B2GP-PLYP-D3(BJ)//ωB97X-D3(BJ) gives Cl⁻ formation from gaseous RhCl2(OH) by electron-induced ion-pair dissociation, leaving RhCl(OH)⁺ (remark: not checked against measurements; a ground state's spin is unsure) a thermochemical threshold at 0 K of 8.51 eV.

ωB97M-V//ωB97X-D3(BJ) gives the gas-phase dissociative ionization e⁻ + SnF4(NCMe) → SnF3(NCMe) + F⁺ + 2 e⁻ (NCMe: acetonitrile) (remark: not checked against measurements) a thermochemical threshold at 0 K of 22.18 eV.

B2GP-PLYP-D3(BJ)//ωB97X-D3(BJ) gives the gas-phase dissociative ionization e⁻ + MoO2Cl(OMe) → MoO2Cl + OCH3⁺ (rearranged) + 2 e⁻ (remark: not checked against measurements) a thermochemical threshold at 0 K of 11.53 eV.

B2GP-PLYP-D3(BJ)//ωB97X-D3(BJ) gives the gas-phase dissociative ionization e⁻ + SiF3(StBu) → SiF3 + StBu⁺ (rearranged) + 2 e⁻ (remark: not checked against measurements) a thermochemical threshold at 0 K of 10.36 eV.

B2GP-PLYP-D3(BJ)//ωB97X-D3(BJ) gives the appearance of Cl⁺ from gaseous AsCl<sub>2</sub> under electron impact (co-products: AsCl + 2 e⁻) (remark: not checked against measurements) a thermochemical threshold at 0 K of 15.99 eV.

CCSD(T)//ωB97X-D3(BJ) predicts that the appearance of Br⁺ from gaseous CrOBr<sub>2</sub> under electron impact (co-products: CrOBr + 2 e⁻) (remark: not checked against measurements; some of this molecule's thresholds have a large triples correction; spin-contaminated) has a thermochemical threshold at 0 K of 14.80 eV.

PBE0-D3(BJ)//ωB97X-D3(BJ) gives the gas-phase dissociative electron attachment e⁻ + MeNH2 → CH2NH2 + H⁻ (parent molecule: methylamine) (remark: not checked against measurements) a thermochemical threshold at 0 K of 3.17 eV.

PBE0-D3(BJ)//ωB97X-D3(BJ) predicts that the gas-phase dissociative ionization e⁻ + EtOH → CH3CHOH + H⁺ + 2 e⁻ (parent molecule: ethanol) has a thermochemical threshold at 0 K of 17.45 eV.

PBE0-D3(BJ)//ωB97X-D3(BJ) predicts that the gas-phase ion-pair formation e⁻ + YH(OEt)2 → Y(OEt)2⁺ + H⁻ + e⁻ (remark: not checked against measurements) has a thermochemical threshold at 0 K of 7.55 eV.

CCSD(T)//ωB97X-D3(BJ) gives Cr(OH)⁺ formation from gas-phase CrO(OH) (e⁻ + CrO(OH) → Cr(OH)⁺ + O + 2e⁻) (remark: not checked against measurements; some of this molecule's thresholds have a large triples correction) a thermochemical threshold at 0 K of 13.19 eV.

ωB97M-V//ωB97X-D3(BJ) gives the gas-phase ion-pair formation e⁻ + Hf(OMe)4(NCMe) → Hf(OMe)4⁻ + MeCN⁺ + e⁻ (NCMe: acetonitrile) (remark: not checked against measurements) a thermochemical threshold at 0 K of 12.94 eV.

r2SCAN-D4//ωB97X-D3(BJ) gives the gas-phase ion-pair formation e⁻ + InMe2(OiPr) → InMe2⁺ + OiPr⁻ + e⁻ (remark: not checked against measurements) a thermochemical threshold at 0 K of 7.47 eV.